Computed values

r2SCAN+rVV10 on r2SCAN geometries run on an extra Al atom in organosilicate glass (SiCOH) with CH2 as a quarter of its bridges, Fermi level at mid-gap (remark: not checked against measurements; the glass is a bond-switching model) finished: most stable charge state = 1 e
optB88-vdW//rev-vdW-DF2 run on dissociation of adsorbed SiH2Br2 into SiH2Br* and Br* on Si-terminated TaSi2(10-12) (remark: the same calculation in rev-vdW-DF2 missed its lab check; it probably has a faster way to split) finished: activation barrier from the adsorbed reactant = 0.21 eV, energy of the transition state relative to the gas-phase reactant = -0.62 eV
r2SCAN run on sodium- and gallium-codoped wurtzite ZnO, with 16.7% and 16.7% of cation sites occupied, respectively, 0 GPa, Zn32Na8Ga8O48 quasirandom supercell, single configuration (remark: not checked against measurements) finished: electromechanical coupling kt² = 8.5 %
HSE06-D3(BJ)//r2SCAN+rVV10 run on NH2/NH-terminated a-Si3N4 (4.3 NH2 nm⁻², 4.3 NH nm⁻²), etch step (*N)2SiF2 + HF(g) → (*N)SiF3 + *NH (HF breaking the Si-N back bond; once the site has reacted with 1 HF), at the silicon atom that originally has 1.59 and 1.61 Å Si-F bonds and 1.73 and 1.75 Å Si-N bonds, losing the 1.73 Å bond, 1.16 nm² per cell (remark: one patch of a glass that a learned potential made; one site of one small amorphous model; the surface is metastable, as it has a lower form) finished: computed gap of the thin slab with its surface states (before the step) = 4.71 eV, highest occupied level of the slab (before the step, relative to vacuum) = -5.53 eV, lowest unoccupied level of the slab (before the step, relative to vacuum) = -0.82 eV
rev-vdW-DF2 run on elementary step CCCC_ad → 2 C2_ad on Si-terminated NbSi2(10-12) (remark: not checked against measurements) finished: reaction energy (each species adsorbed separately) = 0.98 eV
r2SCAN-D4//PBE0-D3(BJ) run on gas-phase reaction Nb(OEt)5 + NH3 → Nb(NH2)(OEt)4 + EtOH (remark: not checked against measurements) finished: reaction enthalpy at 298 K = 53.2 kJ/mol
RPBE//rev-vdW-DF2 run on *MoOCl4 → *MoOCl3 + *Cl on Mo(110) predosed with silicon to 10.7 atoms nm⁻², A = 1.12 nm² (remark: the clean surface's value is doubtful) finished: energy of the transition state less that on the clean surface, both relative to the gas = 2.85 eV
PBEsol with a finer k-mesh on r2SCAN+rVV10 geometries run on short-circuited ZrN(111)/Hf0.5Zr0.5O2(001)/ZrN(111) capacitor with a polar Pca2_1 film and Zr-terminated electrodes, ordered alloy, 8 cation layers thick, ZrN (NaCl structure) strained to the film's in-plane lattice, single-domain state, abrupt interfaces, polarization zero at cubic fluorite (remark: the same calculation in r2SCAN+rVV10 missed its lab check; the electrode is strained by up to 6.7%; a band edge is near the Fermi level in r2SCAN+rVV10, so carriers may spill into the film; includes any change in the interface's bonding) finished: change in the electron barrier on polarization switching (pointing away from the electrode minus toward it) = 0.56 eV
r2SCAN run on amorphous InZnO_x (In/Zn = 1/3), O atom (bonded to 1 In and 3 Zn; 2.78 Å from the defect) at interstitial H (charge +1; as a hydroxyl; nearest metals Zn at 2.4 Å, Zn at 2.5 Å, Zn at 2.5 Å, Zn at 2.5 Å and In at 2.6 Å) (remark: such values missed their lab check; a learned potential made the glass) finished: quadrupole coupling C_Q of ¹⁷O = 4.73 MHz, field-gradient asymmetry η = 0.54
transition-state theory on rev-vdW-DF2//r2SCAN+rVV10 run on Si(100)(2×1)-Cl, one Cl atop each dimer atom, etch step (*Si)2(*SiCl)Si• + C2F6(g) → (*Si)2(*SiCl)SiF + CF3(CF2)(g) (the dangling bond taking F from C2F6), cell area 1.18 nm² (remark: r2SCAN+rVV10 missed its lab check on barriers; semilocal DFT tends to lower or remove radicals' barriers) finished: log10 of the rate of crossing the barrier in s⁻¹ (from the gas at 1 Torr, per free site, 25 °C) = -8.5, log10 of the rate of crossing the barrier in s⁻¹ (from the gas at 1 Torr, per free site, 250 °C) = -3.8, log10 of the rate of crossing the barrier in s⁻¹ (from the gas at 1 Torr, per free site, 600 °C) = -1.1, log10 of the rate constant of crossing the barrier in s⁻¹ (from the adsorbed state, 25 °C) = -0.1, log10 of the rate constant of crossing the barrier in s⁻¹ (from the adsorbed state, 250 °C) = 5.5
harmonic transition-state theory on RPBE//rev-vdW-DF2 run on the reaction CH3CH* + O* → CH2CH* + OH* on Rh(211) finished: log10 of the forward rate constant in s⁻¹ (200 °C, per site at unit coverages) = -1.9, log10 of the forward rate constant in s⁻¹ (300 °C, per site at unit coverages) = 0.5, log10 of the forward rate constant in s⁻¹ (400 °C, per site at unit coverages) = 2.2, log10 of the backward rate constant in s⁻¹ (300 °C, per site at unit coverages) = -1.0
r2SCAN+rVV10 run on P42/nmc-phase Hf0.5Zr0.5O2 whose cation sites are 6.25% Al and whose O sites are 1.56% vacant, the vacancies compensating the dopant, film constrained in plane to the (001) net of the polar phase, biaxially strained by +1%, own lowest-energy orientation, alloy modeled by one Hf15Zr15Al2O63 SQS (remark: the tetragonal cell is distorted, and is tetragonal only on average) finished: mean Bader charge of Al = 2.59 e, mean Bader charge of Hf = 2.72 e, mean Bader charge of Zr = 2.69 e, mean Bader charge of O = -1.37 e
vdW-DF2 run on AlCl3 adsorbed on bare Re(0001), coverage 0.95 per nm², intact finished: shortest bond from adsorbate Al to surface Re = 2.80 Å
CCSD(T)//ωB97X-D3(BJ) run on gaseous HNEt2, name: diethylamine finished: vertical ionization energy = 8.78 eV, adiabatic ionization energy = 8.06 eV
rev-vdW-DF2 run on reaction Ti(CH3CH(CH3)O)3* → Ti(CH3CH(CH3)O)2* + CH3CH(CH3)O* on Si-terminated C54-TiSi2(111) (remark: this method missed its lab check; no saddle was found on the path) finished: energy of the proposed path's top above the adsorbed reactant = 0.89 eV
RPBE on rescaled r2SCAN geometries run on tantalum (space group Im-3m), free-standing (110) slab, 0.7 nm thick,, 3 layers of atoms, upper face decorated with ordered oxygen adatoms at an areal density of 6.5 nm⁻² finished: density of states at the Fermi level (per atom of the conductor) = 1.26 states/(eV atom)
HISS run on interstitial hydrogen near the interface between amorphous Al2O3 and the underlying amorphous In3GaZn2O8, 3.6 Å from interface 2 in a-In3GaZn2O8, bonded to 1 O for q = +1 and to 1 In + 1 Zn for q = -1, EF at the VBM of a-In3GaZn2O8, relative to H2 molecules (remark: one site in one model; not checked against measurements) finished: formation energy (charge +1) = -3.62 eV, formation energy (charge -1) = 3.26 eV
r2SCAN ΔSCF on r2SCAN+rVV10 geometries run on α-cristobalite SiO2(101) with 4.9 single silanols per nm², surface O atom (bonded to Si, and to Al of the adsorbate; 0.3 Å below the adsorbate-free surface's top heavy atom) beside the adsorbed product of the step O-H* + AlMe2(OiPr) → O-AlMe(OiPr)* + CH4, coverage 0.61 per nm² (remark: its lab check passed, but had no case like this; the product may have lower forms) finished: core-level O 1s binding energy (from the vacuum level of the adsorbate-free surface, calibrated to one measured line) = 536.75 eV, core-level O 1s binding-energy shift (relative to the substrate's own line) = -1.23 eV, initial-state part of the O 1s shift (relative to the substrate's own line) = -1.13 eV, final-state (screening) part of the O 1s shift (relative to the substrate's own line) = -0.10 eV
PBE0-D3(BJ)/SMD//B3LYP-D4 with 12 explicit outer waters run on ionization equilibrium [Al(C3H2O4)(H2O)4]⁺ ⇌ H⁺ + [Al(C3H2O4)(OH)(H2O)3] in aqueous media, ligand, in any protonation state: malonate (remark: the same calculation in ωB97M-V/SMD missed its lab check; the method's mean absolute error on like measurements is 2.2 log units) finished: pKa at 25 °C = 6.8
r2SCAN+rVV10 run on W (110), bare, reaction HfCp(NMe2)3 → C11H22HfN3* + H* (by C-H scission; HfCp(NMe2)3 = (cyclopentadienyl)tris(dimethylamido)hafnium) at a full inhibitor layer of methanesulfonic acid (bound by MeSO3H → CH3SO3* + ½ H2; 6.1 per nm²), supercell area of 1.48 nm² (remark: an inhibitor lifts off the surface, over an unknown barrier; an unconfirmed saddle; includes a rearrangement of the surface; the inhibitors move aside, over an unknown barrier) finished: reacting C-H distance at the transition state = 1.73 Å, reacting H-W distance at the transition state = 3.31 Å, reacting C-W distance at the transition state = 3.62 Å
HSE06 run on zircon (ZrSiO4), interstitial Cu atom (Cu_i), chemical potentials referenced to the elemental phases (remark: a lower state may be missing; not checked against measurements) finished: formation energy with Fermi level in mid gap = 2.65 eV, most stable charge with Fermi level in mid gap = 1 e, formation energy with Fermi level at valence band top (charge +3) = -2.85 eV, formation energy with Fermi level at valence band top (charge +2) = -2.72 eV, formation energy with Fermi level at valence band top (charge +1) = -0.58 eV, formation energy with Fermi level at valence band top (charge -1) = 10.83 eV
harmonic transition-state theory on optB88-vdW//rev-vdW-DF2 run on *CCCCHO → *CCCCO + *H over Ru(10-11) (remark: the same calculation in rev-vdW-DF2 missed its lab check on barriers) finished: log10 of the forward rate constant in s⁻¹ (200 °C) = 5.5, log10 of the forward rate constant in s⁻¹ (300 °C) = 6.9, log10 of the forward rate constant in s⁻¹ (400 °C) = 7.9, log10 of the backward rate constant in s⁻¹ (300 °C, per site at unit coverages) = 7.0
HSE06 on r2SCAN geometries run on amorphous InGaO_x (In/Ga = 2/1), O atom (bonded to 3 In and 1 Ga; 2.79 Å from the defect) at interstitial H (charge -1; as a hydroxyl; nearest metals Ga at 2.4 Å, In at 2.6 Å, In at 2.6 Å, Ga at 2.8 Å and In at 2.9 Å) (remark: such values missed their lab check; a learned potential made the glass; metals trap two of the electrons, and in HSE06 such forms are almost never as stable as charge +1; the sign means little, as η is near 1) finished: quadrupole coupling C_Q of ¹⁷O = -2.97 MHz
HSE06 run on sapphire (aluminum oxide), Ge–vacancy defect pair (GeAl–VAl), charge -1, spin 1/2, about C1 symmetry, nucleus: Al with 6 O at 1.83 to 1.96 Å, 1.87 Å from the atom with the most spin finished: quadrupole coupling eQVzz/h of ²⁷Al = -1.86 MHz, field-gradient asymmetry η = 0.34, net spin on the atom (in its Voronoi cell) = -0.007 electrons, net s spin on the atom (in its PAW sphere) = -0.003 electrons, net p spin on the atom (in its PAW sphere) = -0.005 electrons, net d spin on the atom (in its PAW sphere) = -0.001 electrons
HSE06 run on 4H-SiC (space group P63mc), N on C's site next to interstitial F, in its lowest form at each charge (remark: the pair may not be bound; its two charges lie on unlike sites or axes; not checked against measurements) finished: transition level above the valence band top at a hydrostatic volume change of -1.5% (+2/0) = 0.394 eV, transition level above the valence band top at a hydrostatic volume change of +1.5% (+2/0) = 0.423 eV, transition level above the valence band top at -2% biaxial strain in the (001) plane (+2/0) = 0.470 eV, transition level above the valence band top at +2% biaxial strain in the (001) plane (+2/0) = 0.181 eV, transition level above the valence band top at -1% strain under uniaxial stress along [100] in the most favourable orientation (+2/0) = 0.368 eV, transition level above the valence band top at +1% strain under uniaxial stress along [100] in the most favourable orientation (+2/0) = 0.344 eV
PBEsol run on tetragonal (P42/nmc) ZrO2 doped with 18.8 at.% Sn (cation basis), 0 GPa, Zr26Sn6O64 quasirandom supercell, single configuration (remark: not checked against measurements) finished: shortest edge of the pseudocubic cell = 5.079 Å, middle edge of the pseudocubic cell = 5.081 Å, longest edge of the pseudocubic cell = 5.237 Å
ωB97X-D3(BJ) run on gaseous Mo(SiH3O)(OH)Br2 finished: dipole moment = 1.79 D
rev-vdW-DF2 run on [Al(NMe2)3]2 adsorbed on bare Cu(111), coverage 0.67 per nm², intact (remark: the same calculation in r2SCAN+rVV10 missed its lab check) finished: adsorption energy (negative if bound) = -0.91 eV
ωB97M-V/C-PCM//B3LYP-D4 run on aqueous cleavage of the In-O bond of In(OH)2(H2O)-OZn(OH)(H2O)2 (a cluster model of an oxide of In, Ga, Zn or Sn, such as IGZO or ITO) by HF2⁻, with 3 extra explicit water molecules and 1 M etchant, route where the new group first attaches to the metal (remark: this method missed its lab check; the metal has fewer neighbors than in many solids, so may react far more easily than its film; the metal may hold too few waters; ωB97M-V's barriers on metals are below measured ones; forms with a further bridge, which can be much lower, were left out) finished: Gibbs energy barrier at 25 °C (largest rise from the reactants or any minimum reached first) = 36.2 kJ/mol, log10 of the Eyring rate per bond in s⁻¹ (25 °C, 1 mol/L of etchant) = 6.5
r2SCAN run on a-InGaZnO (In:Ga:Zn = 2:1:1), Zn atom (bonded to 4 O; 3.57 Å from the defect) at an O vacancy holding one H (charge +1; as H on metal; the missing O was bonded to 1 In and 2 Ga; nearest metals In at 1.9 Å, Ga at 2.4 Å, Ga at 2.7 Å, Zn at 3.2 Å and Zn at 3.3 Å) (remark: not checked against measurements; a learned potential made the glass; without the cell's charged background, about 0.2 eV higher per unit of positive charge; with the core hole its sign may differ) finished: initial-state Zn 1s binding-energy shift (relative to its element's mean in the defect-free film) = 0.03 eV, initial-state Zn 1s binding-energy shift (relative to the same atom without the defect) = 0.02 eV
binary-encounter-Bethe (BEB) theory on Hartree-Fock orbitals with an ωB97M-V threshold run on gaseous HfF4(py), name: tetrafluoro(pyridine)hafnium (remark: not checked against measurements; Hartree-Fock's electronic state may differ from DFT's) finished: total electron-impact ionization cross section at 12 eV = 0.182 Å², total electron-impact ionization cross section at 15 eV = 0.874 Å², total electron-impact ionization cross section at 20 eV = 3.29 Å², total electron-impact ionization cross section at 30 eV = 8.72 Å², total electron-impact ionization cross section at 50 eV = 14.4 Å², total electron-impact ionization cross section at 70 eV = 16.5 Å²
r2SCAN run on interstitial H near the interface of monoclinic HfO2(001) on amorphous SiO2, 1.5 Å into the amorphous SiO2 from interface 1, bonded to 1 O at charge +1, bonded to 1 Si at charge -1 (remark: one site in one model; a metastable level in HSE06; the H stays a proton, with its electrons on the stack's own atoms; the same calculation in HSE06 missed its lab check) finished: transition level above valence band of monoclinic HfO2 (+1/0) = 4.40 eV, transition level above valence band of monoclinic HfO2 (0/-1) = 2.18 eV